compound  space group  system  functional  result
AgCu4In  F-43m, cubic  neutral indium on the copper site (In_Cu), supercell size: 24 atoms  r2SCAN+D3(BJ)  density of states within about 0.4 eV of the Fermi energy 0.324 states/eV per atom
Ta8Zn  I4/mmm, tetragonal  neutral vacant tantalum site (Va_Ta) (next to 12 Ta and 2 Zn), supercell size: 27 atoms  r²SCAN  density of states within about 0.4 eV of the Fermi energy 0.990 states/eV per atom
La2Pd2Au3  C2/m, monoclinic  neutral vacant palladium site (Va_Pd), supercell size: 28 atoms  vdW-DF2  density of states within about 0.4 eV of the Fermi energy 0.525 states/eV per atom
SnTe5  Cmcm, orthorhombic  -  LDA  density of states within about 0.4 eV of the Fermi energy 0.669 states/eV per atom
MnGa6  Cmcm, orthorhombic  lithium-for-gallium substitution (Li_Ga) (site 2 of 3), substituted fraction x = 1/24  GGA-PBEsol  density of states within about 0.4 eV of the Fermi energy 0.388 states/eV per atom; spin polarization P close to the Fermi level -2.48 %; cell spin magnetic moment 0.239 μB; highest spin moment of any atom 0.520 μB
A15 Nb3Ge  Pm-3n, cubic  scandium-for-germanium substitution (Sc_Ge), 12.5% Sc substitution  HSE  density of states within about 0.4 eV of the Fermi energy 0.765 states/eV per atom
Ru  Fm-3m  -  GGA-PBEsol  density of states within about 0.4 eV of the Fermi energy 1.029 states/eV per atom
V6MnCo  P4/mmm, tetragonal  neutral vacant cobalt site (Va_Co), supercell size: 32 atoms  r²SCAN  density of states within about 0.4 eV of the Fermi energy 1.023 states/eV per atom
Si3C2Ge  P-4m2  neutral C interstitial, 48-atom cell  r²SCAN  density of states within about 0.4 eV of the Fermi energy 0.158 states/eV per atom
HfNi3Ge2  P63/mmc, hexagonal  -  GAM  density of states within about 0.4 eV of the Fermi energy 0.567 states/eV per atom
CaPd7  Fm-3m  Co substituting for Pd (next to 12 Pd), 1 in 28  HSE  density of states within about 0.4 eV of the Fermi energy 0.400 states/eV per atom; highest spin moment of any atom 2.637 μB
Sr2Au3CuGa4  C222, orthorhombic  -  optB88-vdW  density of states within about 0.4 eV of the Fermi energy 0.457 states/eV per atom
Ta2V3W  R-3m  neutral V vacancy, 24-atom cell  HSE  density of states within about 0.4 eV of the Fermi energy 0.484 states/eV per atom
WP2  C2/m, monoclinic  vanadium-for-tungsten substitution, substituted fraction x = 1/12  r2SCAN+SOC  density of states within about 0.4 eV of the Fermi energy 0.323 states/eV per atom
Sc3CoIn2  P4/mmm, tetragonal  neutral vacant cobalt site (Va_Co), supercell size: 24 atoms  GGA-PBEsol  density of states within about 0.4 eV of the Fermi energy 0.686 states/eV per atom; spin polarization P close to the Fermi level 7.34 %; highest spin moment of any atom 0.826 μB
Sc3AsS2  P-3m1, trigonal  phosphorus-for-arsenic substitution (P_As), substituted fraction x = 1/4  PBEsol+SOC  density of states within about 0.4 eV of the Fermi energy 0.423 states/eV per atom